Calculated properties

BaCuTiS3 (Cmcm) | r²SCAN | energy above the convex hull: 44 meV atom⁻¹ | E_coh: 4.84 eV per atom | density: 4.65 g/cc
Na2PbF4 (Fd-3m, No. 227) | HSE06 | calculated band gap: 5.5 eV
Ta3MoSeS7 (R3m, No. 160) | r2SCAN+rVV10 | saturation magnetization: 0.097 T | spin polarization at EF: -51 %
Ni2IrZn (Pmm2, No. 25) | r²SCAN | elastic stiffness C11: 383 GPa | elastic stiffness C12: 155 GPa | elastic stiffness C13: 186 GPa | elastic stiffness C22: 390 GPa | elastic stiffness C23: 137 GPa | elastic stiffness C33: 351 GPa
CsPrS2 (R-3m, No. 166) | r2SCAN+rVV10 | electron eff. mass (ab plane): 0.47 m0 | c-axis electron effective mass: 0.62 m0
Mg5Ni6Ge (Immm) | r²SCAN | ΔHf: -0.2 eV per atom
AgCu3S2 (Ibam, No. 72) | r²SCAN | V/N: 19 Å³ per atom
V3CrGa2N2 (P3m1, No. 156) | r²SCAN | compression modulus: 161 GPa
Cs2PdTeS (Imm2, No. 44) | r2SCAN+rVV10 | ΔHf: -1.0 eV per atom
Li2SrOsCl8 (P-1, No. 2) | HSE06 | calculated direct band gap: 1.94 eV
NaAc2OsO6 (P21/c) | r²SCAN | electron effective mass me* at 26° to [101]: 2.3 m0 | electron mass parallel to the b-axis: 4.9 m0 | electron effective mass me* at 10° to [10−1]: 7.3 m0
CuFeRh4Se8 (F-43m, No. 216) | r2SCAN + spin-orbit coupling | Fe orbital magnetic moment (spin quantization axis along [1 −1 1]): 0.085 μB | Rh orbital magnetic moment (spin quantization axis along [1 −1 1]): 0.000 μB | Fe orbital magnetic moment (spin quantization axis along [110]): 0.091 μB | Rh orbital magnetic moment (spin quantization axis along [110]): 0.003 μB
MgAg8Ga2 (C2/m) | r²SCAN | average Bader charge of Mg: 1.57 e | average Bader charge of Ag: -0.25 e | average Bader charge of Ga: 0.23 e
CaPbZn2F8 (I-4) | r²SCAN | average Bader charge of Ca: 1.71 e | average Bader charge of Pb: 1.65 e | average Bader charge of Zn: 1.49 e | average Bader charge of F: -0.79 e
C12H10Cu3N36O2 (P-1, No. 2) | r2SCAN+rVV10 | net magnetic moment μ: 0.0 μB/atom
Cs2Cu3IrF12 (R-3m) | r2SCAN+U | μ_Ir: 0.51 μB
CuMnPa2O8 (P1, No. 1) | r²SCAN | V/N: 12 Å³ per atom
Li2TlCuCl4 (Cmcm, No. 63) | r2SCAN shifted to the HSE06 gap | refractive index along the a axis at 589 nm: 2.01 | nb(589 nm): 2.03 | refractive index along the c axis at 589 nm: 1.91
Ti2RuPd (P4/mmm) | r²SCAN | density of states at the Fermi level: 0.94 per eV per atom
defect stannite zinc indium selenide (I-42m, No. 121) | r2SCAN+rVV10 | ratio of bulk to shear moduli (K/G): 1.93 | longitudinal sound velocity: 3.51 km/s | sound velocity vT (shear mode): 1.94 km/s | average sound velocity: 2.16 km/s | ΘD: 215 K | minimum lattice thermal conductivity: 0.46 W/mK
Ac2SnCl2 (P-3m1, No. 164) | r2SCAN+rVV10 | ΔHf: -2.0 eV per atom
aurous sulfide (Pn-3m, No. 224) | r²SCAN | zz component of the S electric-field-gradient tensor in its principal axis system: 0.00 ×10²¹ V/m²
TaRu2Au (P4/mmm, No. 123) | r²SCAN | Im ε_inter at ħω = 0.5 eV: 22 | Im ε_inter at ħω = 0.75 eV: 29 | Im ε_inter at ħω = 1 eV: 29 | Im ε_inter at ħω = 1.25 eV: 26 | Im ε_inter at ħω = 1.5 eV: 30 | Im ε_inter at ħω = 2 eV: 38
Sc6C2NS3 (C2/m, No. 12) | r²SCAN | ΔHf: -1.8 eV per atom